DFT results

Within r²SCAN, C5N3Zr8 in R-3m, rhombohedral is found to have a C11 of 484 GPa, a C12 of 121 GPa, a C13 of 128 GPa, a C33 of 472 GPa, a C44 of 186 GPa and a C14 of -8.2 GPa. Within r²SCAN, Sr2Ag2ZrS5 in C2/m is found to have a bandgap pressure coefficient α_P of -40.3 meV/GPa, a calculated ∂E_g/∂(ln V) of 2.69 eV, a calculated hydrostatic deformation potential of the lowest direct gap (dE/d ln V) of 1.92 eV and an incompressibility K of 66.8 GPa. Within r²SCAN, Ni7P2SiSn2 in I4/mmm, tetragonal is found to have an average QTAIM charge of Ni of -0.11 e, an average QTAIM charge of Sn of 0.42 e, an average QTAIM charge of Si of 0.40 e and an average QTAIM charge of P of -0.22 e. Within r²SCAN, intermetallic Mg2CrRh9 in P4/mmm, tetragonal is found to have a C11 of 287 GPa, a C12 of 170 GPa, a C13 of 170 GPa, a C33 of 279 GPa, a C44 of 129 GPa and a C66 of 142 GPa. Within r²SCAN, the barium silver copper fluoride BaAg2CuF6 in P21/c, monoclinic is found to have an E_hull of 81 meV per atom, a cohesive energy (E_coh) of 3.90 eV atom⁻¹ and a density of 5.65 g/cm3. Within r²SCAN, the strontium yttrium fluoride SrYF5 in P4/mmm, tetragonal is found to have an average QTAIM atomic volume of Sr of 15.9 Å3, an average QTAIM atomic volume of Y of 11.6 Å3 and an average QTAIM atomic volume of F of 12.7 Å3. intermetallic Y3Cu4Sn4 in Immm, orthorhombic was studied in r²SCAN, where its average interband ε₂ between 800 and 2500 nm equals 21. intermetallic Sr2MnPt3Ga4 in P-4m2, tetragonal was studied in r²SCAN, where its formation energy from the elements equals -0.8 eV atom⁻¹. Within r²SCAN, the thallium thulium scandium sulfide Tl3Tm2ScS6 in C2/m, monoclinic is found to have an average QTAIM charge of Tl of 0.62 e, an average QTAIM charge of Tm of 1.97 e, an average QTAIM charge of Sc of 1.89 e and an average QTAIM charge of S of -1.28 e. the sodium silver plutonium chloride NaAgPuCl5 in C2/c, monoclinic was studied in r2SCAN+rVV10, where its formation energy from the elements equals -1.9 eV atom⁻¹. the copper mercury fluoride CuHgF4 in I4/mcm, tetragonal was studied in HSE, where its calculated band gap equals 3.8 eV. Within r2SCAN+rVV10, ZnTiF6·6H2O in R-3 is found to have an E_hull of 0.0 meV per atom, a cohesive energy (E_coh) of 3.97 eV atom⁻¹ and a density of 2.23 g/cm3. the beryllium cobalt iodide BeCoI4 in I-4, tetragonal was studied in r2SCAN+U+rVV10 shifted to the HSE06 gap, where its photon energy hν at the 1 per micron onset of direct absorption equals 3.16 eV, its calculated optical absorption onset relative to E_g equals 0.13 eV, its photon energy hν at the 10 per micron onset of direct absorption equals 3.27 eV, its 589 nm absorption coefficient due to k-conserving transitions equals 0.00 per μm and its η_max of an ideal 0.5 μm thick solar cell (direct transitions only) equals 3.0 %. Within r²SCAN, intermetallic Ni4Rh3Zn in I4/mmm, tetragonal is found to have a resistivity–mean free path product along the worst axis of 14.4 ×10⁻¹⁶ Ω m² and a charge-current spin polarization P_j of 8 %. Within r²SCAN, intermetallic Cr2Pd9In in P4/mmm, tetragonal is found to have an average volume per atom of 15 A^3/atom. Within r²SCAN, intermetallic Gd4MgIr in F-43m, cubic is found to have a D(E_F) of 0.63 per eV per atom.